Calculated properties

formula  functional  remark  result
elementary step MoO$_2$Br* + * → MoO$_2$* + Br* on Mo(111)  RPBE//rev-vdW-DF2  -  forward barrier E$_a$,fwd, referenced to the adsorbed reactant 0.16 eV
the reaction Al(C2H5)3* → Al(C2H5)2* + C2H5* on Al/Ni-terminated NiAl(110)  r2SCAN+rVV10//rev-vdW-DF2  the same calculation in rev-vdW-DF2 missed its lab check  forward barrier E$_a$,fwd, referenced to the adsorbed reactant 0.19 eV; apparent activation barrier, referenced to the gas-phase reactant -1.18 eV